DFT results

Compound  Space group  Theory  Remark  Result
CsMnCmSe3  Cmcm  r2SCAN+rVV10  -  n-type DOS effective mass 4.9 m_e; conduction band effective density of states Nc at room temperature 2.7e+20 cm^-3; energy separation to the next conduction band of the same spin 0.01 eV; effective mass (holes) 3.6 m_e; hole density-of-states effective mass 5.4 m_e; valence band effective density of states Nv at room temperature 3.1e+20 cm^-3
monoclinic Ga2CdTe2Se2  C2  r2SCAN+rVV10  -  C46 0.5 GPa
tetragonal Sc4GeCAs  I4mm  r²SCAN  -  C11 220 GPa; C12 25.9 GPa; C13 42.2 GPa; C33 219 GPa; C44 45.0 GPa; C66 58.1 GPa
tetragonal Al2ScY2  P4/mbm  r²SCAN  -  (ρλ)_max (worst transport axis) 33.2 ×10⁻¹⁶ Ω m²
Pb4BiO4(PO4)  P-1  r2SCAN+rVV10  -  average volume of lead atoms by Bader partitioning 23.3 Å^3; average volume of bismuth atoms by Bader partitioning 20.5 Å^3; average volume of phosphorus atoms by Bader partitioning 2.8 Å^3; average volume of oxygen atoms by Bader partitioning 14.4 Å^3
Mn2Rh2O7  Fd-3m  HSE06  -  largest sphere-integrated Mn moment magnitude 3.97 μB; largest sphere-integrated Rh moment magnitude 0.63 μB; largest sphere-integrated O moment magnitude 0.20 μB
RbP  Pnma  r2SCAN+rVV10  -  width of the photon-energy range with hyperbolic dispersion 1.13 eV; mean imaginary part of the interband dielectric function from 800 to 2500 nm 1.4
NH4FeCl3  P1  r2SCAN+U+rVV10  -  average electron effective mass 42.00 m_e
hexagonal Al4Zn3  P6/mmm  r²SCAN  -  DOS at EF 0.34 per eV per atom
orthorhombic Ga4CoY  Pmma  r²SCAN  -  ε2^inter(0.5 eV) 22; ε2^inter(0.75 eV) 24; ε2^inter(1 eV) 28; ε2^inter(1.25 eV) 37; ε2^inter(1.5 eV) 44; ε2^inter(2 eV) 28
monoclinic In5Au  C2/m  r²SCAN  -  DOS at EF 0.43 per eV per atom
monoclinic PuCe2K2S6  C2/m  r2SCAN+rVV10  One compound that might be among its lowest competing phases, CePu2S5 (structure by analogy, space group Pna2_1, with 32 atoms in its primitive cell), went uncalculated, so the energy above the hull may be too low  energy above the ground-state hull 32 meV atom⁻¹
tetragonal Fe4VZr3  P4/mmm  r²SCAN  -  formation energy -0.01 eV/atom
rhombohedral AlZn4Ag2  R-3m  r²SCAN  -  calculated band gap 0.00 eV
monoclinic SnCuTeO6  C2/c  r²SCAN  -  calculated minimum direct band gap 1.27 eV; calculated SOC-corrected band gap 1.24 eV
EuCuScSeS2  Cmcm  r²SCAN  -  average electron effective mass 1.10 m_e
rhombohedral Ga2KRbH8  R-3  r²SCAN  -  per-atom electron population of the occupied Ga(4p) states 2.2; VBM-referenced center of mass of the occupied Ga 4p partial DOS -0.62 eV; per-atom electron population of the occupied H(1s) states 1.2; VBM-referenced center of mass of the occupied H 1s partial DOS -1.37 eV
tetragonal Al2GaCu  P4/mmm  r²SCAN  -  V/N 14.9 A^3/atom
rhombohedral Pd3Se8  R-3  r²SCAN  -  unscreened plasma energy of the conduction electrons 2.87 eV; minimum unscreened ħω_p over polarizations 2.77 eV; lowest plasmon energy ħω_pl 20.64 eV; solar-weighted absorptance of an optically thick sample 51 %; T_vis of a 10 nm film 37 %; width of the photon-energy range with hyperbolic dispersion 0.00 eV
monoclinic Cu5Ni6Nb  P2/m  r²SCAN  -  R at λ = 450 nm 58 %; R at λ = 550 nm 65 %; R at λ = 633 nm 67 %; R at λ = 650 nm 68 %
monoclinic NaPtO5S  C2/c  HSE06  -  calculated minimum direct band gap 1.49 eV
C14H14Cl2CoN4  P21  r2SCAN+rVV10  -  magnetic moment at the Co site 2.39 μB
triclinic Mo2MnO8  P-1  r2SCAN+U+rVV10  -  average volume of manganese atoms by Bader partitioning 6.6 Å^3; average volume of molybdenum atoms by Bader partitioning 9.4 Å^3; average volume of oxygen atoms by Bader partitioning 14.1 Å^3
tetragonal Rh4CoV4  I4/mmm  r²SCAN  -  plasma energy ħω_p 3.08 eV; RMS Fermi velocity 2.31 ×10⁵ m/s; bulk resistivity × electron mean free path 13.3 ×10⁻¹⁶ Ω m²; smallest principal plasma frequency 2.82 eV; largest intraband plasma frequency 3.54 eV; resistivity × MFP along the best axis 10.4 ×10⁻¹⁶ Ω m²